[ωB97M-V//r2SCAN+rVV10] bare alpha-Al₂O₃(0001), reaction AlCl3* + DME(g) → AlCl3(DME)* (DME = 1,2-dimethoxyethane) at a top Al atom (originally bonded to 3 O), 1.37 nm² cell (remark: not checked against measurements; a state may be metastable): reaction energy of the ligand's uptake = 0.49 eV
[HSE06-D3(BJ)//r2SCAN+rVV10] six-coordinate site of α-AlF₃(011̄2), reaction Al(CH3)2* + F* + CH4(g) → Al(CH3)3* + HF(g) at a top Al atom (originally bonded to 6 F), 1.92 nm² cell (remark: not checked against measurements): reaction energy of the ligand's uptake = 2.59 eV
[RPBE//r2SCAN+rVV10] HfF₄(100) surface with one added formula unit of HfF₄, reaction Hf(Me2amd)* + F* + H(Me2amd)(g) → Hf(Me2amd)2* + HF(g) (Me2amd = N,N'-dimethylacetamidinate) at the added Hf atom (originally bonded to 6 F), 1.52 nm² cell (remark: not checked against measurements): reaction energy of the ligand's uptake = 0.71 eV
[rev-vdW-DF2//r2SCAN+rVV10] ZnF₂ (101) surface, reaction Zn* + F* + SiCl4(g) → ZnCl* + SiFCl3(g) at a top Zn atom (originally bonded to 5 F), 1.32 nm² cell (remark: not checked against measurements): reaction energy of the ligand's uptake = -0.87 eV
[RPBE//r2SCAN+rVV10] ScF3(100) at its fivefold site, reaction Sc(CH3COO)* + F* + CH3COOH(g) → Sc(CH3COO)2* + HF(g) at a top Sc atom (originally bonded to 5 F), 1.62 nm² cell (remark: not checked against measurements; a state may be metastable; includes a rearrangement of the surface): reaction energy of the ligand's uptake = 0.68 eV